Calculated properties

* monoclinic BiAsTe₃ [C2/m]: PET-OMAD-S+D3(BJ) (machine-learned potential) bulk modulus B 48 GPa
* tetragonal NiAg₇ [I4/mmm]: r2SCAN meta-GGA bulk modulus B 113 GPa
* cubic Pt [Fm-3m]: rev-vdW-DF2 bulk modulus B 263 GPa [lab value: bulk modulus 278.3 GPa (fcc)]
* trigonal Pt₂PdNi₃ [P3m1]: r2SCAN meta-GGA bulk modulus B 211 GPa
* tetragonal Ca₅PdCd₄ [P4/mmm]: DFT (PBEsol) bulk modulus B 40 GPa
* Y3RuSn3Ge2 [P-62m]: PET-MAD-S 1.6 (machine-learned potential) bulk modulus B 79 GPa
* monoclinic OsFeP₂ [P2₁/m]: PET-OMat-S (machine-learned potential) bulk modulus B 211 GPa
* tetragonal Nb₄CrCuB₄ [P4/m]: DFT (PBEsol) bulk modulus B 265 GPa
* TiNb2Ru4Al [R3m], R3m order with 25% unlike pairs: SevenNet-l3i5 (machine-learned potential) bulk modulus B 240 GPa
* tetragonal Rb₂CdSnTe₄ [I-42m]: DFT (PBEsol) bulk modulus B 18 GPa
* tetragonal Ga₃PAs₂ [I-4m2], on the lattice of In3PAs2: GFN1-xTB (tight binding) bulk modulus B 27 GPa
* monoclinic SrMg₃SiN₄ [Cm]: DFT (PBEsol) bulk modulus B 116 GPa
* monoclinic Li₂YScSe₄ [P2/m]: DFT-LDA bulk modulus B 55 GPa
* Mn2Fe5Co3 [P2/m]: MEAM (force field) bulk modulus B 193 GPa
* Y4Sc3GaO12 [P-1]: MACE-MPA-0 (machine-learned potential) bulk modulus B 164 GPa
* tetragonal HfTiPd₂Ge₄ [P4mm]: HISS bulk modulus B 136 GPa
* Cs2LiRhF6 [P-3m1]: PET-MAD-S 1.6 (machine-learned potential) bulk modulus B 27 GPa
* hexagonal TaCrGe [P-62m]: PET-OMat-S (machine-learned potential) bulk modulus B 208 GPa
* HfTe3Se [Ama2]: SevenNet-l3i5 (machine-learned potential) bulk modulus B 19 GPa
* orthorhombic La₃FeAl₂O₉ [Cmmm]: PET-OMat-S (machine-learned potential) bulk modulus B 163 GPa
* hexagonal SrIn [P6₃/mmc]: r2SCAN meta-GGA bulk modulus B 22 GPa
* Cu2MnTiS4 [Fmm2], on the lattice of Cu2MnZrS4: SevenNet-0+D3(BJ) (machine-learned potential) bulk modulus B 60 GPa
* trigonal Mo₂Zr₂S₅Te₃ [P3m1], on the lattice of Mo2W2S5Te3: r2SCAN+rVV10 bulk modulus B 69 GPa
* tetragonal TaTi₅Pt₂ [P-4m2], on the lattice of TaTi5Fe2: r2SCAN meta-GGA bulk modulus B 243 GPa